Within r²SCAN+rVV10, LaC6 in P6_3/mmc, #194 is found to have an average surface energy of the equilibrium crystal shape of 1.53 J/m2, a flatness of the Wulff construction of 2.57, an elongation of the equilibrium crystal shape of 1 and a formation energy of a 5 nm nanoparticle of -0.004 eV atom⁻¹.
Within DFT-r2SCAN, Hg2Ti2N in R-3m, #166 is found to have an average surface energy of the equilibrium crystal shape of 0.66 J/m2, a proportion of the equilibrium particle surface occupied by the dominant facet type of 63 %, a flatness of the Wulff construction of 3.13, an elongation of the equilibrium crystal shape of 1, a sphericity of the Wulff shape of 0.71 and a formation energy of a 5 nm nanoparticle of -0.778 eV atom⁻¹.
Ga7K2Te in R-3m, #166 was studied in r²SCAN+rVV10, where its average surface energy of the equilibrium crystal shape equals 0.27 J/m2, its proportion of the equilibrium particle surface occupied by the dominant facet type equals 59 %, its flatness of the Wulff construction equals 2.62, its elongation of the equilibrium crystal shape equals 1, its sphericity of the Wulff shape equals 0.75 and its formation energy of a 5 nm nanoparticle equals -0.239 eV atom⁻¹.
Within r²SCAN+rVV10, Sn2Ca2SeS3 in I4/mmm, #139 (face: (0 0 1)) is found to have an average surface energy of the equilibrium crystal shape of 0.47 J/m2, a proportion of the equilibrium particle surface occupied by the dominant facet type of 43 %, a flatness of the Wulff construction of 1, an elongation of the equilibrium crystal shape of 1.12, a sphericity of the Wulff shape of 0.87 and a formation energy of a 5 nm nanoparticle of -1.334 eV atom⁻¹.
Tb2O3 in C2/m was studied in DFT-r2SCAN, where its average surface energy of the equilibrium crystal shape equals 1.12 J/m2, its proportion of the equilibrium particle surface occupied by the dominant facet type equals 27 %, its flatness of the Wulff construction equals 1.27, its elongation of the equilibrium crystal shape equals 1.02, its sphericity of the Wulff shape equals 0.88 and its formation energy of a 5 nm nanoparticle equals -3.716 eV atom⁻¹.
Within r²SCAN+rVV10, Zr2Hf2KN5 in R-3m, #166 is found to have an average surface energy of the equilibrium crystal shape of 1.22 J/m2, a proportion of the equilibrium particle surface occupied by the dominant facet type of 55 %, a flatness of the Wulff construction of 2.2, an elongation of the equilibrium crystal shape of 1, a sphericity of the Wulff shape of 0.76 and a formation energy of a 5 nm nanoparticle of -1.649 eV atom⁻¹.
Within DFT-r2SCAN, Pt in Im-3m is found to have an average surface energy of the equilibrium crystal shape of 1.55 J/m2, a flatness of the Wulff construction of 1, an elongation of the equilibrium crystal shape of 1, a sphericity of the Wulff shape of 0.97 and a formation energy of a 5 nm nanoparticle of 0.281 eV atom⁻¹. In experiments on Pt (Fm-3m), the mean surface energy is 2.28 J/m² (polycrystal).
Ni2Sm2Si2I in P-4m2, #115 was studied in DFT-r2SCAN, where its average surface energy of the equilibrium crystal shape equals 0.67 J/m2, its proportion of the equilibrium particle surface occupied by the dominant facet type equals 53 %, its flatness of the Wulff construction equals 2.82, its elongation of the equilibrium crystal shape equals 1, its sphericity of the Wulff shape equals 0.78 and its formation energy of a 5 nm nanoparticle equals -0.820 eV atom⁻¹.
Cu2BaO4 in I4_1/a, #88 was studied in r²SCAN+U, where its average surface energy of the equilibrium crystal shape equals 0.88 J/m2, its proportion of the equilibrium particle surface occupied by the dominant facet type equals 38 %, its flatness of the Wulff construction equals 1.49, its elongation of the equilibrium crystal shape equals 1, its sphericity of the Wulff shape equals 0.91 and its formation energy of a 5 nm nanoparticle equals -1.282 eV atom⁻¹.
WLa2O6 in P2_12_12_1, #19 was studied in DFT-r2SCAN, where its average surface energy of the equilibrium crystal shape equals 0.84 J/m2, its proportion of the equilibrium particle surface occupied by the dominant facet type equals 31 %, its flatness of the Wulff construction equals 1.09, its elongation of the equilibrium crystal shape equals 1.02, its sphericity of the Wulff shape equals 0.92 and its formation energy of a 5 nm nanoparticle equals -3.172 eV atom⁻¹.
Ru17Li3 in P-6m2, #187 was studied in DFT-r2SCAN, where its average surface energy of the equilibrium crystal shape equals 1.44 J/m2, its proportion of the equilibrium particle surface occupied by the dominant facet type equals 64 %, its flatness of the Wulff construction equals 3.31, its elongation of the equilibrium crystal shape equals 1, its sphericity of the Wulff shape equals 0.71 and its formation energy of a 5 nm nanoparticle equals 0.248 eV atom⁻¹.
HfZrO4 in P-1 was studied in DFT-r2SCAN, where its average surface energy of the equilibrium crystal shape equals 1.33 J/m2, its proportion of the equilibrium particle surface occupied by the dominant facet type equals 26 %, its flatness of the Wulff construction equals 1.12, its elongation of the equilibrium crystal shape equals 1.08, its sphericity of the Wulff shape equals 0.88 and its formation energy of a 5 nm nanoparticle equals -3.640 eV atom⁻¹.
Within DFT-r2SCAN, Ca2Hg3CdO6 in P63/mcm is found to have an average surface energy of the equilibrium crystal shape of 0.62 J/m2, a proportion of the equilibrium particle surface occupied by the dominant facet type of 57 %, a flatness of the Wulff construction of 1, an elongation of the equilibrium crystal shape of 2.71, a sphericity of the Wulff shape of 0.81 and a formation energy of a 5 nm nanoparticle of -1.465 eV atom⁻¹.
Bi2O3 in Fd-3m, #227 was studied in DFT-r2SCAN, where its average surface energy of the equilibrium crystal shape equals 0.14 J/m2, its flatness of the Wulff construction equals 1, its elongation of the equilibrium crystal shape equals 1 and its formation energy of a 5 nm nanoparticle equals -1.226 eV atom⁻¹.
Within DFT-PBEsol, Sc2PdSn in Fm-3m is found to have an average surface energy of the equilibrium crystal shape of 1.02 J/m2, a flatness of the Wulff construction of 1, an elongation of the equilibrium crystal shape of 1, a sphericity of the Wulff shape of 0.91 and a formation energy of a 5 nm nanoparticle of -0.599 eV atom⁻¹.
Within r²SCAN+rVV10, face-centered cubic La is found to have an average surface energy of the equilibrium crystal shape of 0.89 J/m2, a flatness of the Wulff construction of 1, an elongation of the equilibrium crystal shape of 1, a sphericity of the Wulff shape of 0.96 and a formation energy of a 5 nm nanoparticle of 0.256 eV atom⁻¹.
Within DFT-r2SCAN, TaBa3KO6 in R-3c, #167 is found to have an average surface energy of the equilibrium crystal shape of 0.76 J/m2, a proportion of the equilibrium particle surface occupied by the dominant facet type of 46 %, a flatness of the Wulff construction of 1, an elongation of the equilibrium crystal shape of 1.13, a sphericity of the Wulff shape of 0.93 and a formation energy of a 5 nm nanoparticle of -2.833 eV atom⁻¹.
PbHg2Hf3Sc3B8N in P3m1, #156 was studied in DFT-r2SCAN, where its average surface energy of the equilibrium crystal shape equals 0.80 J/m2, its proportion of the equilibrium particle surface occupied by the dominant facet type equals 74 %, its flatness of the Wulff construction equals 5.92, its elongation of the equilibrium crystal shape equals 1, its sphericity of the Wulff shape equals 0.58 and its formation energy of a 5 nm nanoparticle equals -0.780 eV atom⁻¹.
Ga2Be3Si6O18 in P6/mcc, #192 was studied in DFT-PBEsol (remark: with most of the surface rearranged), where its average surface energy of the equilibrium crystal shape equals 1.49 J/m2, its proportion of the equilibrium particle surface occupied by the dominant facet type equals 53 %, its flatness of the Wulff construction equals 1, its elongation of the equilibrium crystal shape equals 1, its sphericity of the Wulff shape equals 0.95 and its formation energy of a 5 nm nanoparticle equals -2.543 eV atom⁻¹.
TiPd6Ge in Fm-3m was studied in DFT-r2SCAN, where its average surface energy of the equilibrium crystal shape equals 1.61 J/m2, its proportion of the equilibrium particle surface occupied by the dominant facet type equals 42 %, its flatness of the Wulff construction equals 1, its elongation of the equilibrium crystal shape equals 1, its sphericity of the Wulff shape equals 0.96 and its formation energy of a 5 nm nanoparticle equals -0.281 eV atom⁻¹.
Within DFT-r2SCAN, SnY7N7 in P4/mmm, #123 is found to have an average surface energy of the equilibrium crystal shape of 0.55 J/m2, a proportion of the equilibrium particle surface occupied by the dominant facet type of 65 %, a flatness of the Wulff construction of 3.85, an elongation of the equilibrium crystal shape of 1, a sphericity of the Wulff shape of 0.66 and a formation energy of a 5 nm nanoparticle of -1.656 eV atom⁻¹.
Within DFT-r2SCAN, Rb3YTeO6 in R-3c is found to have an average surface energy of the equilibrium crystal shape of 0.46 J/m2, a proportion of the equilibrium particle surface occupied by the dominant facet type of 73 %, a flatness of the Wulff construction of 1, an elongation of the equilibrium crystal shape of 3.07, a sphericity of the Wulff shape of 0.81 and a formation energy of a 5 nm nanoparticle of -1.986 eV atom⁻¹.
Within r²SCAN+rVV10, Sn3InNaSe2S6 in P-3m1, #164 is found to have an average surface energy of the equilibrium crystal shape of 0.36 J/m2, a proportion of the equilibrium particle surface occupied by the dominant facet type of 37 %, a flatness of the Wulff construction of 2.15, an elongation of the equilibrium crystal shape of 1, a sphericity of the Wulff shape of 0.83 and a formation energy of a 5 nm nanoparticle of -0.592 eV atom⁻¹.
CsCl-type RuSi was studied in DFT-r2SCAN, where its average surface energy of the equilibrium crystal shape equals 1.71 J/m2, its flatness of the Wulff construction equals 1, its elongation of the equilibrium crystal shape equals 1, its sphericity of the Wulff shape equals 0.93 and its formation energy of a 5 nm nanoparticle equals -0.479 eV atom⁻¹.
Hf3CBi in Cmcm was studied in DFT-r2SCAN, where its average surface energy of the equilibrium crystal shape equals 1.34 J/m2, its proportion of the equilibrium particle surface occupied by the dominant facet type equals 32 %, its flatness of the Wulff construction equals 1.38, its elongation of the equilibrium crystal shape equals 1.27, its sphericity of the Wulff shape equals 0.90 and its formation energy of a 5 nm nanoparticle equals -0.369 eV atom⁻¹.
Within r²SCAN+rVV10, CaTlCsSi4O10 in P-1, #2 (remark: with most of the surface rearranged) is found to have an average surface energy of the equilibrium crystal shape of 0.81 J/m2, a proportion of the equilibrium particle surface occupied by the dominant facet type of 31 %, a flatness of the Wulff construction of 1.29, an elongation of the equilibrium crystal shape of 1.44, a sphericity of the Wulff shape of 0.86 and a formation energy of a 5 nm nanoparticle of -2.759 eV atom⁻¹.
RbGaSe3 in P21/c was studied in r²SCAN+rVV10, where its average surface energy of the equilibrium crystal shape equals 0.24 J/m2, its proportion of the equilibrium particle surface occupied by the dominant facet type equals 44 %, its flatness of the Wulff construction equals 1.11, its elongation of the equilibrium crystal shape equals 2.47, its sphericity of the Wulff shape equals 0.82 and its formation energy of a 5 nm nanoparticle equals -0.822 eV atom⁻¹.
Within DFT-r2SCAN, SnPbBe22Cu20Ni4 in P4mm, #99 is found to have an average surface energy of the equilibrium crystal shape of 0.68 J/m2, a proportion of the equilibrium particle surface occupied by the dominant facet type of 74 %, a flatness of the Wulff construction of 5.97 and a formation energy of a 5 nm nanoparticle of -0.039 eV atom⁻¹.
GaHf4C3 in R-3m, #166 (face: (0 1 5)) was studied in DFT-r2SCAN, where its average surface energy of the equilibrium crystal shape equals 1.88 J/m2, its flatness of the Wulff construction equals 1.02, its elongation of the equilibrium crystal shape equals 1, its sphericity of the Wulff shape equals 0.84, its formation energy of a 5 nm nanoparticle equals -0.739 eV atom⁻¹ and its area fraction of {015} facets in the Wulff shape equals 4 %.
Within DFT-r2SCAN, MgSeO4·3H2O in P2_13, #198 (remark: with most of the surface rearranged) is found to have an average surface energy of the equilibrium crystal shape of 0.29 J/m2, a proportion of the equilibrium particle surface occupied by the dominant facet type of 92 %, a flatness of the Wulff construction of 1, an elongation of the equilibrium crystal shape of 1, a sphericity of the Wulff shape of 0.92 and a formation energy of a 5 nm nanoparticle of -1.235 eV atom⁻¹.
Within DFT-r2SCAN, Ta2Hf in C2/m, #12 is found to have an average surface energy of the equilibrium crystal shape of 2.05 J/m2, a proportion of the equilibrium particle surface occupied by the dominant facet type of 23 %, a flatness of the Wulff construction of 1.15, an elongation of the equilibrium crystal shape of 1.04, a sphericity of the Wulff shape of 0.92 and a formation energy of a 5 nm nanoparticle of 0.420 eV atom⁻¹.
Within DFT-r2SCAN, Hg2Ir4PrB2 in P-31m, #162 is found to have an average surface energy of the equilibrium crystal shape of 0.92 J/m2, a proportion of the equilibrium particle surface occupied by the dominant facet type of 58 %, a flatness of the Wulff construction of 2.59, an elongation of the equilibrium crystal shape of 1, a sphericity of the Wulff shape of 0.75 and a formation energy of a 5 nm nanoparticle of -0.294 eV atom⁻¹.